{"formula": "NiCu3", "sg": "P-6m2, No. 187", "xc": "GGA-PBEsol", "lattice constant a [Å]": 2.487, "lattice constant c [Å]": 8.238, "density [g/cm³]": 9.381, "mean distance to the nearest neighbour [Å]": 2.487, "shortest distance between two atoms [Å]": 2.487}
{"formula": "La4N2O", "sg": "R-3m, No. 166", "xc": "HSE06 hybrid DFT", "density of states within about 0.2 eV of the Fermi level [states/eV per atom]": 0.493}
{"formula": "HfTiCu (1 1 0) surface", "sg": "P4/nmm, No. 129", "case": "6.5 Å thick film", "xc": "HISS", "density of states within about 0.2 eV of the Fermi level [states/eV per atom]": 0.941}
{"formula": "MgZn2NiO4", "sg": "Cmmm, No. 65", "xc": "HSE06 hybrid DFT", "shear modulus (Hill average) [GPa]": 96.99, "Young's modulus (Hill average) [GPa]": 248.4, "largest spin moment on one atom [μB]": 1.744, "energy of mixing from Mg3NiO4 and Zn3NiO4 in the Cmmm structure [meV/atom]": 0.683, "Poisson's ratio (Hill average)": 0.280, "longitudinal speed of sound in a polycrystal [km/s]": 7.230}
{"formula": "ordered ZrIn0.5Al0.5 (1 0 0) surface", "sg": "I-4m2, No. 119", "case": "4.1 Å thick film", "xc": "GGA-PBEsol", "work function [eV]": 3.87}
{"formula": "Sc3SeS2 (0 0 1) surface", "sg": "Immm, No. 71", "case": "5.6 Å thick film", "xc": "r2SCAN meta-GGA", "density of states within about 0.2 eV of the Fermi level [states/eV per atom]": 0.856}
{"formula": "Hf3TaRu4", "sg": "P4/mmm, No. 123", "case": "Zr_Hf (site 2 of 2), on 1 of 12 sublattice sites", "xc": "r²SCAN+rVV10", "density of states within about 0.4 eV of the Fermi level [states/eV per atom]": 0.570}
{"formula": "LaPtPdIn", "sg": "R3m", "case": "(11-20) surface, 6.9 Å film", "xc": "GGA-PBEsol", "surface energy [J/m2]": 1.16}
{"formula": "NaLuSO", "sg": "Fdd2, No. 43", "xc": "r2SCAN meta-GGA", "remark": "doubtful: the cell's symmetry or starting geometry may have kept it from a lower structure", "energy of mixing from NaLuO2 and NaLuS2 in the I41/amd structure [meV/atom]": 204.5}
{"formula": "BaCaZn (0 1 0) surface", "sg": "C2/m, No. 12", "case": "4.4 Å thick film", "xc": "r²SCAN+SOC", "remark": "doubtful: it includes the strain energy of another functional's geometry", "surface energy [J/m2]": 0.47}
{"formula": "In3Ga4AsSb6", "sg": "Cm, No. 8", "case": "neutral In_Sb (site 3 of 6), 42-atom supercell", "xc": "r2SCAN meta-GGA", "mean outward shift of the defect site's first shell of neighbours [Å]": -0.037, "largest shift of a host atom [Å]": 0.073}
{"formula": "ScOCl", "sg": "Pmmn, No. 59", "xc": "SG4", "hole mass (harmonic mean over directions) [m_e]": 0.925}
{"formula": "Pd4Au2Cu5", "sg": "C2/m, No. 12", "xc": "PET-OMat-S (machine-learned potential)", "lowest optical phonon at the zone centre (negative if imaginary) [cm⁻¹]": 70.68}
{"formula": "Hf4TiCN4", "sg": "I4/m, No. 87", "case": "neutral Ti_Hf, 30-atom supercell", "xc": "r2SCAN meta-GGA", "density of states within about 0.4 eV of the Fermi level [states/eV per atom]": 0.331}
{"formula": "InAl2N3", "sg": "Pmn2_1, No. 31", "xc": "HSE06 hybrid DFT", "volume [Å³/atom]": 11.9}
{"formula": "MnAl2 (0 1 0) surface", "sg": "Fddd, No. 70", "case": "5.9 Å thick film", "xc": "r2SCAN meta-GGA", "remark": "doubtful", "surface energy [J/m2]": 1.56}
{"formula": "TbGa2 (11-20) surface", "sg": "P6/mmm, No. 191", "case": "4.2 Å thick film", "xc": "MACE-MPA-0 (machine-learned potential)", "surface energy [J/m2]": 1.11}
{"formula": "ZrTi2TaGe2", "sg": "P4mm, No. 99", "case": "neutral V_Ta, 24-atom supercell", "xc": "HSE06 hybrid DFT", "density of states within about 0.4 eV of the Fermi level [states/eV per atom]": 0.591}
{"formula": "Ca2Zn2Bi3", "sg": "P-1", "case": "neutral Bi interstitial, 28-atom cell", "xc": "r2SCAN meta-GGA", "largest shift of a host atom [Å]": 1.222}
{"formula": "Co5Pd3", "sg": "R3m, No. 160", "xc": "MACE-MPA-0 (machine-learned potential)", "lowest optical phonon at the zone centre (negative if imaginary) [cm⁻¹]": 43.79}
{"formula": "Ag5ZnSb", "sg": "P4/mmm, No. 123", "xc": "HSE06 hybrid DFT", "energy of formation [eV/atom]": 0.07}
{"formula": "SrNiCu2Ga4 (10-10) surface", "sg": "R-3m, No. 166", "case": "3.6 Å thick film", "xc": "BEEF-vdW", "density of states within about 0.2 eV of the Fermi level [states/eV per atom]": 0.520}
{"formula": "Ba3Ir4Ge16", "sg": "Fmmm, No. 69", "case": "Y_Ba (18-fold site), on 1 of 6 sublattice sites", "xc": "r²SCAN+rVV10", "substitution energy [eV]": 0.75}
{"formula": "K2NaFeO3", "sg": "Cmme, No. 67", "case": "Br_O (next to 1 Fe), on 1 of 12 sublattice sites", "xc": "r2SCAN meta-GGA", "substitution energy [eV]": 1.41}